Ca3Mg2Ni13 (space group R-3m) was studied in r2SCAN meta-GGA, where its volume equals 13.8 Å³/atom. Within r²SCAN+rVV10, Sr7Bi3O2 (space group I4/mmm) is found to have a volume of 29.6 Å³/atom. TiMn3Co4 (space group Im-3m) was studied in r2SCAN meta-GGA, where its volume equals 12.0 Å³/atom. RbNaHfBr6 (space group P-31c) was studied in r²SCAN+rVV10, where its volume equals 35.7 Å³/atom. Within r2SCAN meta-GGA, NbCoRhGa (space group F-43m) is found to have a volume of 14.2 Å³/atom. Within r2SCAN meta-GGA, SrLa4N5 (space group Immm) is found to have a volume of 18.6 Å³/atom. Within r2SCAN meta-GGA, Cu3ZnCr8Se16 (space group R3m) is found to have a volume of 20.2 Å³/atom. Y2TiPd3Ga4 (space group P-4m2) was studied in r2SCAN meta-GGA, where its volume equals 18.6 Å³/atom. Sr5Pd2Ag (space group I4/mcm) was studied in r2SCAN meta-GGA, where its volume equals 33.1 Å³/atom. Within r²SCAN+rVV10, AmO2F2 (space group R-3m) is found to have a volume of 14.8 Å³/atom. Pt5Cu3 (space group R-3m) was studied in r2SCAN meta-GGA, where its volume equals 14.1 Å³/atom. Th5Bi3 (space group P6_3/mcm) was studied in r²SCAN+rVV10, where its volume equals 31.8 Å³/atom. Ag5O2(PO4)2 (space group P-1) was studied in r2SCAN meta-GGA, where its volume equals 13.5 Å³/atom. Within r2SCAN meta-GGA, Ca3Y3Pt4 (space group Amm2) is found to have a volume of 24.0 Å³/atom. Within r2SCAN meta-GGA, Ac3Cu2CmO8 (space group P4mm) is found to have a volume of 15.1 Å³/atom. Within r²SCAN+rVV10, Tl3PmEr2Se6 (space group C2/m) is found to have a volume of 28.6 Å³/atom.